Rb2Sn2O3 (R-3m) / PBE0 / calculated VBM–CBM gap 2.32 eV
Al2NP (P3m1), (11-20) surface, 5.2 Å film / DFT (PBEsol) (remark: doubtful: it includes the strain energy of another functional's geometry) / surface energy γ 0.81 J/m2
IrWO5(010) (Amm2), thickness t = 9.8 Å / DFT (PBEsol) / calculated VBM–CBM gap 0.00 eV
α-zirconium(0001), thickness t = 12.9 Å / DFT (PBEsol) / electronic density of states near the Fermi level (within about 0.2 eV) 1.240 states/eV per atom
Fe5CoPd2Ni2 (P2/m), neutral Ni-on-Pd antisite defect, relative to the pure elements, supercell of 30 atoms / MACE-MPA-0 (machine-learned potential) / E_f 0.04 eV
In4TeSe2S (P3m1), Sb substituting for Se (site 2 of 2), 1 in 8 / r²SCAN+D3(BJ) (remark: doubtful: the moment doesn't fit the electron count, so bands are partly filled on this k-mesh) / net spin magnetisation per cell 0.778 μB / largest single-site spin moment (m_max) 0.116 μB
ordered In0.5Ga0.25Al0.25N (P3m1) / PET-OMat-S (machine-learned potential) / formation energy from the elements -0.38 eV per atom
MgZnGeO4 (Imma), Cu at the Zn position, 1/4 substitution / HSE06 hybrid DFT / calculated energy gap between occupied and unoccupied states 2.846 eV / net spin magnetisation per cell 1 μB / largest single-site spin moment (m_max) 0.770 μB
Sb4S3Te3, sheet / DFT (PBE) (remark: doubtful) / ionization energy 5.03 eV
face-centered cubic silver / DFT (PBEsol) / unit cell dimension a 4.054 angstrom / mass density 10.75 g/cm^3 / average nearest-neighbor distance 2.867 angstrom / min. internuclear distance 2.867 angstrom; vs measured: a = 4.09 Å (fcc, in calcined multiphase oxide composite powder, XRD Rietveld refinement), density 10.5 g/cm³ (cubic close-packed)
ordered Ge1.5Si1.5N4 (C2), Al at the Si position (site 2 of 2), 1/6 substitution / r2SCAN meta-GGA / net spin magnetisation per cell 0.999 μB / largest single-site spin moment (m_max) 0.099 μB
antimony selenide (Sb2Se3) (Pnma), 2D form, 2-layer slab / HSE03 / electron affinity χ 4.18 eV; vs measured: Sb2Se3 (Pnma): electron affinity 4.15 eV
CsRbPdCl6 (F-43m) / r2SCAN meta-GGA / volume 28.8 Å³/atom
ordered Hf0.125Ti0.875Si (Pm), neutral interstitial H, relative to the pure elements, supercell of 32 atoms / PET-MAD-S 1.6 (machine-learned potential) / E_f 0.26 eV
ThZn4 (I4/mmm), neutral interstitial C, 25-atom supercell at -1.5% (001) epitaxial strain / DFT (PBEsol) / electronic density of states near the Fermi level (within about 0.4 eV) 0.484 states/eV per atom
ordered In0.5Ga0.5As(11-20) (P3m1), thickness t = 8.3 Å / BLYP / ionization energy 4.81 eV